Computed values

- TiNiPd2 [P4/mmm, No. 123], P = 6 GPa: r²SCAN (remark: without LO-TO splitting) highest phonon wavenumber at q = 0 (without LO–TO splitting) 245 1/cm
- γ-TiCu [P4/nmm], +3% shear strain between [100] and [001]: HISS (remark: without LO-TO splitting) highest phonon wavenumber at q = 0 (without LO–TO splitting) 333 1/cm
- Ba2Mg3Si [R-3m, No. 166]: HSEsol (remark: without LO-TO splitting) highest phonon wavenumber at q = 0 (without LO–TO splitting) 287 1/cm
- K3OI [Pm-3m, No. 221]: LDA (remark: without LO-TO splitting) highest phonon wavenumber at q = 0 (without LO–TO splitting) 245 1/cm
- AgAu5Ga2 [I4/mmm, No. 139]: r²SCAN (remark: without LO-TO splitting) highest phonon wavenumber at q = 0 (without LO–TO splitting) 166 1/cm
- ScAl2Ga2N5 [R3m, No. 160]: r²SCAN (remark: without LO-TO splitting) highest phonon wavenumber at q = 0 (without LO–TO splitting) 802 1/cm
- Pb8Si7C [R3m, No. 160]: GGA-PBEsol (remark: without LO-TO splitting) highest phonon wavenumber at q = 0 (without LO–TO splitting) 459 1/cm
- HfRhAu2 [P4/mmm, No. 123]: GGA-PBEsol (remark: without LO-TO splitting) highest phonon wavenumber at q = 0 (without LO–TO splitting) 180 1/cm
- Ca2ZnO3 [Pnma, No. 62]: r²SCAN+D3(BJ)-ATM (remark: without LO-TO splitting) highest phonon wavenumber at q = 0 (without LO–TO splitting) 580 1/cm
- PdNi2Al [P4/mmm], at 7.5 GPa: GGA-PBEsol (remark: without LO-TO splitting) highest phonon wavenumber at q = 0 (without LO–TO splitting) 334 1/cm
- LiCu3 [Pm-3m, No. 221]: SevenNet-0 (machine-learned potential) (remark: without LO-TO splitting) highest phonon wavenumber at q = 0 (without LO–TO splitting) 438 1/cm
- H4CuO2Br2 [C2/m, No. 12]: SevenNet-0 (machine-learned potential) (remark: not the ground state; without LO-TO splitting) highest phonon wavenumber at q = 0 (without LO–TO splitting) 3376 1/cm